DFT results

AlB₂AsPSb (Cm, monoclinic) by r²SCANh => energy of mixing from AlB2P2Sb and AlB2As2Sb in the P3m1 structure 0.917 meV/atom